DFT results

| Compound | Symmetry | Case | Theory | Result |
|---|---|---|---|---|
| WGe2 | I4/mmm | +1% biaxial strain in the (100) plane, other dimensions held | DFT-PBE | density of states within about 0.2 eV of the Fermi energy 0.316 states/eV per atom; Fermi velocity averaged over the Fermi surface 4.603 10⁵ m/s; energy relative to the unstrained structure 3.868 meV per atom; direction-averaged in-plane stress σ_ip (positive for tension) 3.957 GPa |
| Cr4CN3 | Pmmm | - | DFT-PBEsol | density of states within about 0.2 eV of the Fermi energy 0.799 states/eV per atom; spin polarisation in the vicinity of the Fermi level 35.63 % |